First-principles data

Compound  Space group  Method  Result
IrV<sub>2</sub>S<sub>6</sub>  P-1, No. 2  r2SCAN+rVV10  electron mass within layers 5.0 m_e; electron density of states mass 7.9 m_e; effective density of conduction states at 300 K 5.5e+20 per cm³; distance to the next conduction band of its spin 0.08 eV; hole mass 3.5 m_e; hole mass within layers 4.5 m_e
C<sub>10</sub>H<sub>8</sub>Ag<sub>3</sub>ClN<sub>2</sub>O<sub>4</sub>S<sub>2</sub>  C2/c, No. 15  r2SCAN+rVV10  electron mass within layers 4.9 m_e; electron density of states mass 5.8 m_e; effective density of conduction states at 300 K 3.5e+20 per cm³; distance to the next conduction band 0.00 eV; hole mass 2.4 m_e; hole mass within layers 1.6 m_e
γ-Zr(H<sub>2</sub>PO<sub>4</sub>)(PO<sub>4</sub>)·2H<sub>2</sub>O  -  r2SCAN+rVV10  electron mass within layers 3.6 m_e; electron density of states mass 9.5 m_e; effective density of conduction states at 300 K 7.4e+20 per cm³; distance to the next conduction band 0.00 eV; hole mass 6.9 m_e; hole mass within layers 4.6 m_e
NiRe<sub>2</sub>O<sub>8</sub>  C2/m, No. 12  r2SCAN+U+rVV10  electron mass within layers 3.2 m_e; electron density of states mass 5.7 m_e; effective density of conduction states at 300 K 3.4e+20 per cm³; distance to the next conduction band of its spin 0.23 eV; distance to the conduction bottom of the other spin 0.16 eV; hole mass 3.1 m_e
TiSe3  P21/m  r2SCAN+rVV10  electron mass within layers 0.35 m_e; electron density of states mass 2.2 m_e; effective density of conduction states at 300 K 8.1e+19 per cm³; distance to the next conduction band 0.05 eV; hole mass 0.72 m_e; hole mass within layers 0.49 m_e
AgAs<sub>15</sub>  P-1, No. 2  r2SCAN+rVV10  electron mass within layers 0.41 m_e; electron density of states mass 0.67 m_e; effective density of conduction states at 300 K 1.4e+19 per cm³; distance to the next conduction band 0.27 eV; hole mass 0.41 m_e; hole mass within layers 0.30 m_e
C<sub>38</sub>H<sub>24</sub>Co<sub>2</sub>N<sub>6</sub>O<sub>10</sub>  P-1, No. 2  r2SCAN+rVV10  electron mass within layers 4.9 m_e; electron density of states mass 4.9 m_e; effective density of conduction states at 300 K 2.7e+20 per cm³; distance to the next conduction band of its spin 0.06 eV; distance to the conduction bottom of the other spin 0.08 eV; hole density of states mass 13 m_e
ZrSn2Cl8  C2/m  r2SCAN+rVV10  electron mass within layers 1.7 m_e; electron density of states mass 2.5 m_e; effective density of conduction states at 300 K 1e+20 per cm³; distance to the next conduction band 0.43 eV; hole mass 1.3 m_e; hole mass within layers 1.4 m_e
Li<sub>2</sub>Nb<sub>4</sub>O<sub>11</sub>  C2/m, No. 12  r2SCAN+rVV10  electron mass within layers 1.0 m_e; electron density of states mass 3.1 m_e; effective density of conduction states at 300 K 1.4e+20 per cm³; distance to the next conduction band 0.70 eV; hole mass 5.6 m_e; hole mass within layers 7.2 m_e
CaGeCl<sub>4</sub>  C2, No. 5  r2SCAN+rVV10  electron mass within layers 0.62 m_e; electron density of states mass 1.2 m_e; effective density of conduction states at 300 K 3.2e+19 per cm³; distance to the next conduction band 0.80 eV; hole mass 1.6 m_e; hole mass within layers 1.2 m_e
C2H7GdO8S  P-1  r2SCAN+rVV10  electron mass within layers 45 m_e; electron density of states mass 18 m_e; effective density of conduction states at 300 K 1.9e+21 per cm³; distance to the next conduction band of its spin 0.00 eV; distance to the conduction bottom of the other spin 0.68 eV; hole mass 24 m_e
C<sub>12</sub>H<sub>22</sub>CaO<sub>14</sub>  C2, No. 5  r2SCAN+rVV10  electron mass within layers 5.9 m_e; electron density of states mass 5.5 m_e; effective density of conduction states at 300 K 3.2e+20 per cm³; distance to the next conduction band 0.04 eV; hole mass 5.5 m_e; hole mass within layers 3.7 m_e
C<sub>16</sub>H<sub>36</sub>I<sub>8</sub>N<sub>4</sub>O<sub>4</sub>Pb<sub>3</sub>  P-1, No. 2  r2SCAN+rVV10  electron mass within layers 5.7 m_e; electron density of states mass 4.9 m_e; effective density of conduction states at 300 K 2.8e+20 per cm³; distance to the next conduction band 0.06 eV; hole mass 2.6 m_e; hole mass within layers 2.7 m_e
BiSb<sub>3</sub>Te<sub>3</sub>S<sub>3</sub>  Cm, No. 8  r2SCAN+rVV10  electron mass within layers 0.17 m_e; electron density of states mass 0.23 m_e; effective density of conduction states at 300 K 2.7e+18 per cm³; distance to the next conduction band 0.61 eV; hole mass 0.24 m_e; hole mass within layers 0.24 m_e
Pb2CuO2BrCl  Cm  r2SCAN+rVV10  electron mass within layers 1.6 m_e; electron density of states mass 2.2 m_e; effective density of conduction states at 300 K 7.9e+19 per cm³; distance to the next conduction band of its spin 2.45 eV; hole mass 1.5 m_e; hole mass within layers 1.4 m_e
Bi(N<sub>3</sub>)<sub>3</sub>  P-1, No. 2  r2SCAN+rVV10  electron mass within layers 0.83 m_e; electron density of states mass 2.7 m_e; effective density of conduction states at 300 K 1.1e+20 per cm³; distance to the next conduction band 0.53 eV; hole mass 1.2 m_e; hole mass within layers 1.3 m_e
In<sub>2</sub>VBr<sub>5</sub>  Fmm2, No. 42  r2SCAN+U+rVV10  electron mass within layers 30 m_e; electron density of states mass 13 m_e; effective density of conduction states at 300 K 1.2e+21 per cm³; distance to the next conduction band of its spin 0.36 eV; hole mass 1.9 m_e; hole mass within layers 3.7 m_e
HfPoSe4  P2/m  r2SCAN+rVV10  electron mass within layers 0.30 m_e; electron density of states mass 0.92 m_e; effective density of conduction states at 300 K 2.2e+19 per cm³; distance to the next conduction band 0.11 eV; hole mass 0.62 m_e; hole mass within layers 0.94 m_e
Na<sub>3</sub>VO<sub>2</sub>(HIO<sub>6</sub>)·5H<sub>2</sub>O  P-1, No. 2  r2SCAN+rVV10  electron mass within layers 31 m_e; electron density of states mass 14 m_e; effective density of conduction states at 300 K 1.3e+21 per cm³; distance to the next conduction band 0.21 eV; hole mass 43 m_e; hole mass within layers 35 m_e
RhF<sub>4</sub>  P2<sub>1</sub>/c, No. 14  r2SCAN+rVV10  electron mass within layers 6.0 m_e; electron density of states mass 8.3 m_e; effective density of conduction states at 300 K 6e+20 per cm³; distance to the next conduction band of its spin 0.13 eV; hole mass 15 m_e; hole mass within layers 10 m_e
GeSbTe  Pnna, No. 52  r2SCAN+rVV10  electron mass within layers 0.53 m_e; electron density of states mass 0.61 m_e; effective density of conduction states at 300 K 1.2e+19 per cm³; distance to the next conduction band 0.07 eV; hole mass 0.77 m_e; hole mass within layers 0.97 m_e
CeBiCl<sub>6</sub>  C2/m, No. 12  r2SCAN+rVV10  electron mass within layers 2.7 m_e; electron density of states mass 6.4 m_e; effective density of conduction states at 300 K 4e+20 per cm³; distance to the next conduction band of its spin 0.04 eV; distance to the conduction bottom of the other spin 0.81 eV; hole density of states mass 26 m_e
Bi<sub>3</sub>InS<sub>6</sub>  P2<sub>1</sub>/m, No. 11  r2SCAN+rVV10  electron mass within layers 0.47 m_e; electron density of states mass 0.51 m_e; effective density of conduction states at 300 K 9.1e+18 per cm³; distance to the next conduction band 0.20 eV; hole mass 0.57 m_e; hole mass within layers 0.67 m_e
PtSe<sub>2</sub>  Pbca, No. 61  r2SCAN+rVV10  electron mass within layers 0.47 m_e; electron density of states mass 1.4 m_e; effective density of conduction states at 300 K 4.1e+19 per cm³; distance to the next conduction band 0.00 eV; hole mass 0.69 m_e; hole mass within layers 1.4 m_e